Task: estimate the r2SCAN result for an O atom (bonded to 1 In, 1 Ga and 2 Zn; 3.87 Å from the defect) at an O vacancy (charge 0; the missing O was bonded to 1 In, 1 Ga and 1 Zn; nearest metals Ga at 1.6 Å, Zn at 1.8 Å, In at 2.0 Å, Zn at 3.4 Å and Ga at 3.5 Å) in a-InGaZnO (In:Ga:Zn = 1:2:1) (remark: such values missed their lab check; a learned potential made the glass; the sign means little, as η is near 1).
Answer: nuclear quadrupole coupling constant C_Q of ¹⁷O -1.46 MHz and quadrupole asymmetry parameter η 0.96

Q: What does r2SCAN+rVV10 give for GaCl₃ adsorbed on the clean TiN(100) surface (molecularly adsorbed at 0.86 per nm²) (remark: this method missed its lab check; partly dissociated, with a bond stretched by over 18%; counts from the monomer, though the vapour can be largely dimers; at best metastable, as a reacted form is lower in r2SCAN+rVV10)?
A: The E_slab+ads − E_slab − E_ads,free is -3.26 eV.

Q: What does TASK give for interstitial H near the interface of Al2O3 on Si(001) (1.5 Å into the amorphous Al2O3 from interface 2, the lower (001) face of Si against Al2O3, bonded to 1 O at charge +1, bonded to 1 Si at charge -1) (remark: one site in one model; its depth differs with its charge; the same calculation in HSE06 missed its lab check)?
A: The (+1/-1) charge transition level above the Si VBM is 0.67 eV.

Q: What does rev-vdW-DF2//r2SCAN+rVV10 give for the reaction [C5H7O2]* + Hf(MeCp)2Me(OMe) → Me* + [C5H7O2]Hf(MeCp)2(OMe)* (Hf(MeCp)2Me(OMe) = methoxo(methyl)bis(methylcyclopentadienyl)hafnium) at a full inhibitor layer of acetylacetone (enol) (bound by Hacac → C5H7O2* + ½ H2; 2.7 per nm²) on bare W(110) (1.48 nm² cell) (remark: not checked against measurements; an unconfirmed saddle)?
A: The TS energy relative to separated reactants is 2.25 eV and the ETS − EIS, with the adsorbed state as initial state (IS) is 2.93 eV.

Q: What does LDA give for orthorhombic Pca2_1 ZrO₂ with Ga and Sc on 6.25% and 6.25% of the cation sites and compensating V_O on 3.12% of the O sites (cell and ions relaxed to zero stress, single Zr₂₈Ga₂Sc₂O₆₂ SQS cell, single-domain state, 1 along the long axis, 3 along P measured from the fluorite phase) (remark: not checked against measurements; the polar phase is strongly distorted)?
A: The stress-form piezoelectric constant (e31) is -1.33 C m⁻², the stress-form piezoelectric constant (e32) is -5.94 C m⁻², the stress-form piezoelectric constant (e15) is -0.02 C m⁻² and the stress-form piezoelectric constant (e24) is 1.73 C m⁻².

Task: estimate the optB88-vdW//r2SCAN+rVV10 result for the reaction [CHO2]* + Hf(NMe2)4 → NMe2* + [CHO2]Hf(NMe2)3* (Hf(NMe2)4 = tetrakis(dimethylamido)hafnium) at a full inhibitor layer of HCOOH (bound by HCOOH → CHO2* + ½ H2; 7.6 per nm²), less one molecule per cell, on bare ruthenium(0001) (surface cell area 1.57 nm²) (remark: not checked against measurements).
Answer: final-state energy with products adsorbed, relative to reactants at infinite separation -0.93 eV

Task: estimate the rev-vdW-DF2//r2SCAN+rVV10 result for the removal of one surface atom as CO(g) on initially bare diamond(100), with symmetric dimers (2×1), after adsorbing 4.0 O per nm² (1.01 nm² cell) (remark: not checked against measurements; a rebuilt layer, which a real surface needn't reach; an upper bound; its electronic state is in doubt; r2SCAN+rVV10's magnetism here may be an artefact).
Answer: lowest removal energy found among the sites, with any ligands supplied by the surface 2.41 eV

Task: estimate the LDA result for a rutile cell of 16 TiO₂ formula units with 2 Ti replaced with Al and 1 O atom removed (lowest arrangement found, (101) film clamped to the lattice of IrO2, space group Cm, the ideal rutile cell's axes) (remark: not checked against measurements; the rutile cell can't hold a distortion that may lower it; functionals give different space groups; for one orientation of the dopants; undoped rutile TiO2 comes out much too soft; includes local shifts around the defects).
Answer: polar displacement parallel to a averaged over titanium sites 0.035 Å, b component of the average Ti polar displacement 0.033 Å and average c-axis polar displacement of titanium atoms 0.000 Å